Simulation summary

| Compound | Space group | Theory | Result |
|---|---|---|---|
| Np2AmO6 | No. 164 | r2SCAN+U | Np–O nearest-neighbor distance 2.32 Å; Am–O nearest-neighbor distance 2.34 Å |
| C13H17ClN2O3S | No. 2 | r2SCAN+rVV10 | H–N nearest-neighbor distance 1.02 Å; C–H nearest-neighbor distance 1.08 Å; C–O nearest-neighbor distance 1.22 Å; C–N nearest-neighbor distance 1.34 Å; smallest carbon–carbon separation d_min 1.39 Å; C–S nearest-neighbor distance 1.68 Å |
| C12H12N6O2 | No. 14 | r2SCAN+rVV10 | C–H nearest-neighbor distance 1.08 Å; C–N nearest-neighbor distance 1.29 Å; C–O nearest-neighbor distance 1.37 Å |
| CaGd2S2F4 | I4/mmm | DFT-r2SCAN | Ca–F nearest-neighbor distance 2.34 Å; Gd–F nearest-neighbor distance 2.49 Å; Gd–S nearest-neighbor distance 2.85 Å |